Computed values

crystal; space group; functional; result; experiment
ZrPt5P; No. 123; r2SCAN meta-GGA; "volumetric mass density 16.37 g/cc; signed distance to the hull of all other phases (positive above) 2 meV atom⁻¹; energy of cohesion 6.20 eV per atom; DOS at the Fermi level 0.35 per eV per atom"; -
dialuminum tritelluride; No. 9; r²SCAN+rVV10; "volumetric mass density 4.54 g/cc; signed distance to the hull of all other phases (positive above) 7 meV atom⁻¹; energy of cohesion 3.50 eV per atom"; "Al2Te3 (hexagonal): density 4.5 g/cm³ (298 K); Al2Te3 (phase not stated): cohesive energy 3.36 eV per atom (heats of formation)"
RaAuAs; No. 187; r²SCAN+rVV10; "volumetric mass density 9.63 g/cc; signed distance to the hull of all other phases (positive above) 8 meV atom⁻¹; energy of cohesion 3.82 eV per atom; DOS at the Fermi level 0.04 per eV per atom"; -
Tb2TiN2S2; No. 64; DFT (PBEsol); volumetric mass density 6.94 g/cc; -
Na5C2H3Cl5; No. 10; DFT-LDA; volumetric mass density 2.23 g/cc; -
Zn(NH2)2; No. 122; r2SCAN meta-GGA; "volumetric mass density 2.41 g/cc; energy of cohesion 3.26 eV per atom"; Zn(NH2)2 (phase not stated): density 2.13 g/cm³ (powder, 298 K, amorphous)
KRh2P2; No. 139; vdW-DF3-opt2; "volumetric mass density 5.22 g/cc; DOS at the Fermi level 0.29 per eV per atom"; -
Rh2HfSn; No. 139; r2SCAN meta-GGA; "volumetric mass density 12.52 g/cc; signed distance to the hull of all other phases (positive above) 3 meV atom⁻¹; energy of cohesion 5.96 eV per atom; DOS at the Fermi level 0.30 per eV per atom"; -
Nb2FeNiSi2; No. 122; r2SCAN meta-GGA; "volumetric mass density 6.67 g/cc; signed distance to the hull of all other phases (positive above) 135 meV atom⁻¹; energy of cohesion 5.78 eV per atom"; -
V9Pt; No. 123; DFT (PBE); "volumetric mass density 7.96 g/cc; signed distance to the hull of all other phases (positive above) 67 meV atom⁻¹; energy of cohesion 5.53 eV per atom; DOS at the Fermi level 1.30 per eV per atom"; -
YZr2Po3Te3; No. 162; r²SCAN+rVV10; "volumetric mass density 7.10 g/cc; signed distance to the hull of all other phases (positive above) 61 meV atom⁻¹; energy of cohesion 4.45 eV per atom; DOS at the Fermi level 0.28 per eV per atom"; -
LaCd3P3; No. 194; r²SCAN+rVV10; "volumetric mass density 5.61 g/cc; energy of cohesion 3.35 eV per atom"; -